DFT results

Task: estimate the EAM (force field) result for Mo₄TaCo in No. 65.
Answer: frequency of the lowest Γ-point optical mode (negative values denote imaginary frequencies) 111.8 cm⁻¹

Q: What does HSE06 give for Al₄Co₂CuRu in No. 139?
A: The frequency of the lowest Γ-point optical mode (negative values denote imaginary frequencies) is 140.9 cm⁻¹.

Task: estimate the LDA result for PdRbCsSi₂ in No. 156.
Answer: frequency of the lowest Γ-point optical mode (negative values denote imaginary frequencies) 19.27 cm⁻¹

Task: estimate the MACE-MPA-0 (machine-learned potential) result for HfTaAl in P63/mmc.
Answer: frequency of the lowest Γ-point optical mode (negative values denote imaginary frequencies) 47.72 cm⁻¹

Task: estimate the PET-OMat-S (machine-learned potential) result for Au₂AgCo₃Sb₆ in No. 148.
Answer: frequency of the lowest Γ-point optical mode (negative values denote imaginary frequencies) 61.00 cm⁻¹

Task: estimate the GGA-PBEsol result for Au₂BaSiSe₄ in No. 23.
Answer: frequency of the lowest Γ-point optical mode (negative values denote imaginary frequencies) 23.79 cm⁻¹

Task: estimate the EAM (force field) result for NiAgCu5 in R3m.
Answer: frequency of the lowest Γ-point optical mode (negative values denote imaginary frequencies) 35.64 cm⁻¹

Task: estimate the MACE-MPA-0 (machine-learned potential) result for GaNiCo₈W₂ in No. 156.
Answer: frequency of the lowest Γ-point optical mode (negative values denote imaginary frequencies) 28.62 cm⁻¹

Task: estimate the Tersoff (force field) result for beta-beryllia (+1% biaxial strain in (001), no Poisson relaxation).
Answer: frequency of the lowest Γ-point optical mode (negative values denote imaginary frequencies) 218.5 cm⁻¹

Q: What does PET-OMAD-S (machine-learned potential) give for Ga₂CuPSe₂ in No. 119?
A: The frequency of the lowest Γ-point optical mode (negative values denote imaginary frequencies) is 66.55 cm⁻¹.

Q: What does GGA-PBEsol give for BaTiV2O8 in P-3m1?
A: The frequency of the lowest Γ-point optical mode (negative values denote imaginary frequencies) is 27.01 cm⁻¹, the orientationally averaged electronic relative permittivity εr,∞ is 4.702, the directionally averaged long-wavelength refractive index is 2.168 and the ne − no is -0.163.

Task: estimate the GGA-PBEsol result for C₁₂H₃₀I₄N₂ in No. 12 (under 1.5 GPa pressure).
Answer: frequency of the lowest Γ-point optical mode (negative values denote imaginary frequencies) 33.03 cm⁻¹, orientationally averaged electronic relative permittivity εr,∞ 3.859 and directionally averaged long-wavelength refractive index 1.964

Task: estimate the PET-OMat-S (machine-learned potential) result for GaPdV in No. 194 (remark: not the ground state).
Answer: frequency of the lowest Γ-point optical mode (negative values denote imaginary frequencies) 54.84 cm⁻¹

Q: What does PET-OMat-S (machine-learned potential) give for InRhRuTi in No. 216?
A: The frequency of the lowest Γ-point optical mode (negative values denote imaginary frequencies) is 190.5 cm⁻¹.

Task: estimate the rVV10 result for C₁₂H₈Br₂AuN₄ in No. 2.
Answer: frequency of the lowest Γ-point optical mode (negative values denote imaginary frequencies) 41.67 cm⁻¹

Task: estimate the BLYP result for Cd3SbBr3 in Pm.
Answer: frequency of the lowest Γ-point optical mode (negative values denote imaginary frequencies) 23.70 cm⁻¹

Q: What does MACE-MPA-0+D3(BJ) (machine-learned potential) give for Zn₂Cd₃Se₂Te₃ in No. 160?
A: The frequency of the lowest Γ-point optical mode (negative values denote imaginary frequencies) is 20.24 cm⁻¹.

Task: estimate the MACE-MPA-0 (machine-learned potential) result for ZrHf₂O in No. 9.
Answer: frequency of the lowest Γ-point optical mode (negative values denote imaginary frequencies) 72.08 cm⁻¹

Q: What does vdW-DF give for TeAsI in No. 12?
A: The frequency of the lowest Γ-point optical mode (negative values denote imaginary frequencies) is 24.78 cm⁻¹.

Task: estimate the HSE06 result for InB₂NSb₂ in No. 156.
Answer: frequency of the lowest Γ-point optical mode (negative values denote imaginary frequencies) 67.66 cm⁻¹

Task: estimate the PET-OMat-S (machine-learned potential) result for WRu8 in I4/mmm.
Answer: frequency of the lowest Γ-point optical mode (negative values denote imaginary frequencies) 114.7 cm⁻¹

Task: estimate the MACE-MPA-0 (machine-learned potential) result for CoFe₃Si₄ in No. 146.
Answer: frequency of the lowest Γ-point optical mode (negative values denote imaginary frequencies) 175.2 cm⁻¹

Task: estimate the PET-OMat-S+D3(BJ) (machine-learned potential) result for half-Heusler BiNiY in No. 216 (-1% (001) biaxial strain).
Answer: frequency of the lowest Γ-point optical mode (negative values denote imaginary frequencies) 152.6 cm⁻¹

Q: What does PET-MAD-S 1.6 (machine-learned potential) give for In₅P₂Sb₃ in No. 71?
A: The frequency of the lowest Γ-point optical mode (negative values denote imaginary frequencies) is -60.91 cm⁻¹.

Task: estimate the r²SCAN result for Cu₅Lu in No. 216.
Answer: frequency of the lowest Γ-point optical mode (negative values denote imaginary frequencies) 103.2 cm⁻¹

Task: estimate the GGA-PBEsol result for V7Co in I4/mmm.
Answer: frequency of the lowest Γ-point optical mode (negative values denote imaginary frequencies) 162.8 cm⁻¹

Q: What does PET-OMat-S (machine-learned potential) give for Hg₆Pb₂Se₄Te₃S in No. 42?
A: The frequency of the lowest Γ-point optical mode (negative values denote imaginary frequencies) is 11.15 cm⁻¹.

Q: What does r2SCAN+D3(BJ) give for C₁₆H₆Cl₂N₄ in No. 14 (under 4 GPa pressure)?
A: The frequency of the lowest Γ-point optical mode (negative values denote imaginary frequencies) is 29.15 cm⁻¹.

Task: estimate the LDA result for Fe3GaCd2 in P4/mmm (remark: doubtful: it relaxed to a cell whose proportions differ from the given one's by over 8%).
Answer: frequency of the lowest Γ-point optical mode (negative values denote imaginary frequencies) 88.87 cm⁻¹

Q: What does SevenNet-0 (machine-learned potential) give for Y3Pt2Ag3 in P-62m?
A: The frequency of the lowest Γ-point optical mode (negative values denote imaginary frequencies) is 51.23 cm⁻¹.

Task: estimate the GGA-PBEsol result for cadmium aluminum oxide in No. 74.
Answer: frequency of the lowest Γ-point optical mode (negative values denote imaginary frequencies) 77.19 cm⁻¹

Task: estimate the PET-OMAD-S (machine-learned potential) result for AuMgSb in No. 216 (-2% (001) biaxial strain).
Answer: frequency of the lowest Γ-point optical mode (negative values denote imaginary frequencies) 123.6 cm⁻¹